formula & space group & system & theory & remark & surface energy per unit area [J/m^2] \\
\hline
(101̄0)-oriented hexagonal IrGa₂ surface & P6̄2m & thickness t = 12.3 Å & GAM & doubtful: it includes the strain energy of another functional's geometry & 1.5 \\
(100)-oriented tetragonal Sc₆RuCo surface & I4/mmm & thickness t = 11.1 Å & DFT (PBEsol) & - & 1.4 \\
Ag5Cu & Cm & (010) surface, 7.1 Å film & DFT (PBEsol) & - & 1.2 \\
YFe4Ge2 & P42/mnm & (100) surface, 7.1 Å film & DFT (PBEsol) & - & 2.1 \\
(110)-oriented tetragonal CrPd₄ surface & I4/m & thickness t = 12.9 Å & DFT (r2SCAN) & not the ground state & 1.8 \\
(112̄0)-oriented hexagonal RbAuTe surface & P6₃/mmc & thickness t = 9.4 Å & HSE12s & doubtful: it includes the strain energy of another functional's geometry & 0.2 \\
(101)-oriented tetragonal Zr₄CoPd surface & P4/mcc & thickness t = 8.2 Å & DFT-LDA & doubtful: it includes the strain energy of another functional's geometry & 2.2 \\
Ti2WRu & P4/mmm & (110) surface, 6.5 Å film & DFT (r2SCAN) & - & 2.9 \\
Sc5Ag4In & P4/mmm & (110) surface, 4.8 Å film & DFT (r2SCAN) & - & 1.2 \\
(112̄0)-oriented rhombohedral NaAcPo₂ surface & R3̄m & thickness t = 9.6 Å & PET-MAD-S 1.6 (machine-learned potential) & - & 0.6 \\
(110)-oriented cubic CuZnBi surface & F4̄3m & thickness t = 4.4 Å & DFT (PBEsol) & - & 0.4 \\
(010)-oriented monoclinic Pb₆Se₅Te surface & C2/m & thickness t = 13.1 Å & DFT-LDA & doubtful: it includes the strain energy of another functional's geometry & 0.5 \\
(010)-oriented orthorhombic Pb₅Se₄Te surface & Immm & thickness t = 9.3 Å & DFT (PBEsol) & - & 0.3 \\
(0001)-oriented trigonal Co₂Ni₃Cu surface & P3̄m1 & thickness t = 12.1 Å & EAM (force field) & - & 1.7 \\
(001)-oriented orthorhombic ZrMoGe surface & Pnma & thickness t = 12.4 Å & DFT (PBEsol) & - & 2.4 \\
Pb4SnSSe4 & C2/m & (010) surface, 6.4 Å film & DFT (PBEsol) & - & 0.6 \\
GaBP2 & P3m1 & (11-20) surface, 7.0 Å film & PET-OMat-S+D3(BJ) (machine-learned potential) & - & 0.8 \\
(100)-oriented orthorhombic Sb₄SeTe₅ surface & Imm2 & thickness t = 8.7 Å & DFT (r2SCAN) & doubtful: it includes the strain energy of another functional's geometry & 0.1 \\
(110)-oriented monoclinic Pd₂Au₈Ag surface & C2/m & thickness t = 7.8 Å & HISS & doubtful: it includes the strain energy of another functional's geometry & 1.2 \\
(101)-oriented tetragonal IrRh₄In₅ surface & P4/mmm & thickness t = 12.2 Å & DFT (r2SCAN) & - & 1.9 \\
(100)-oriented tetragonal LaNiGe₃ surface & I4mm & thickness t = 8.7 Å & DFT (r2SCAN) & - & 0.9 \\
(110)-oriented tetragonal MnBiO₄ surface & I4₁/amd & thickness t = 10.2 Å & r2SCAN+rVV10 & - & 0.7 \\
CoTe2 & C2/m & (110) surface, 10.0 Å film & DFT (PBEsol) & - & 0.9 \\
(010)-oriented monoclinic Pb₃SSe₂ surface & C2/c & thickness t = 6.4 Å & r2SCAN+rVV10 & - & 0.7 \\
(100)-oriented tetragonal LaIr₂B₂C surface & I4/mmm & thickness t = 3.8 Å & DFT (r2SCAN) & - & 2.2 \\
(100)-oriented tetragonal HfTaAg surface & P4/nmm & thickness t = 13.5 Å & r2SCAN+D3(BJ) & - & 2.5 \\
(100)-oriented monoclinic Al₆AsSb₅ surface & C2 & thickness t = 6.4 Å & DFT (r2SCAN) & - & 0.7 \\
(001)-oriented orthorhombic Li₉BiSb₂ surface & Immm & thickness t = 6.9 Å & WC & doubtful: it includes the strain energy of another functional's geometry & 0.7 \\
(112̄0)-oriented trigonal NaCuBrI surface & P3m1 & thickness t = 10.8 Å & BEEF-vdW & doubtful: it includes the strain energy of another functional's geometry & 0.1 \\
La2Rh2Au & P4/mbm & (100) surface, 11.1 Å film & r2SCAN+D3(BJ) & - & 1.4 \\
Co4Pt3Pd2Ni & P4/mmm & (110) surface, 7.5 Å film & hybrid DFT (HSE06) & doubtful: it includes the strain energy of another functional's geometry & 1.6 \\
Pb2CdS3 & Immm & (100) surface, 6.0 Å film & TPSS & doubtful: it includes the strain energy of another functional's geometry & 0.7 \\